First-principles data

With r2SCAN+rVV10, we obtain for AuSbSe [Pmn2_1] a plasma frequency of 2.82 eV, a rms Fermi velocity of 6.44 ×10⁵ m/s, a resistivity times mean free path of 41.3 ×10⁻¹⁶ Ω m², a lowest plasma frequency of 2.36 eV, a highest plasma frequency of 3.09 eV and a resistivity times mean free path along best axis of 37.4 ×10⁻¹⁶ Ω m².

Calculations on Pb2SnS4 [Cmmm] with r²SCAN yield a r2SCAN gap without the coupling of 0.43 eV.

With r²SCAN, we obtain for Rb2ZrW3O12 [R-3m] a computed least direct gap with spin-orbit coupling of 2.88 eV.

Calculations on PbCrOsO6 [P312] with r2SCAN shifted to the HSE06 gap yield a refractive index at 589 nm (across c) of 1.54 and a refractive index at 589 nm (along c) of 3.29.

With r2SCAN shifted to the HSE06 gap, we obtain for NH4PdCl3 [P-4m2] a refractive index at 589 nm (across c) of 8.64 and a refractive index at 589 nm (along c) of 9.30.

With HSE, we obtain for Tl2AcSbTe4 [P2/m] a computed band gap of 0.45 eV.

Calculations on ordered In0.8Ga0.2 [P4/nbm] with r²SCAN yield a unscreened plasma energy of free electrons of 7.21 eV, a least unscreened plasma energy over polarisations of 7.03 eV, a lowest plasmon of 11.46 eV, a plasmonic quality −ε1/ε2 at 633 nm of 1.4, a sunlight absorbed by an opaque piece of 15 % and a daylight through a 10 nm film of 13 %.

With r2SCAN+U, we obtain for CdMn2(P2O7)2 [P-1] a largest spin moment within a sphere of 3.31 μB.

Calculations on La4P3S [Cmmm] with r2SCAN+rVV10 yield a unscreened plasma energy of free electrons of 3.42 eV, a lowest plasmon of 1.09 eV, a width of clear window above plasmon of 0.37 eV, a sunlight absorbed by an opaque piece of 67 %, a daylight through a 10 nm film of 52 % and a width of hyperbolic range of 0.00 eV.

With r²SCAN, we obtain for Pu4C2Cl5 [Immm] a field gradient Vzz (C) of -2.19 ×10²¹ V/m² and a field gradient's asymmetry (C) of 0.17.

With r2SCAN+U, we obtain for Ca2CrHfO6 [P2_1/c] a field gradient Vzz (Ca) of -2.05 ×10²¹ V/m², a field gradient's asymmetry (Ca) of 0.36, a quadrupole coupling size (Ca) of 2.02 MHz, a highest NQR line (Ca) of 0.428 MHz, a field gradient Vzz (Cr) of -8.82 ×10²¹ V/m² and a field gradient's asymmetry (Cr) of 0.09.

With r²SCAN, we obtain for Ag4Zn2In [P1] a states at the Fermi level of 0.28 per eV per atom.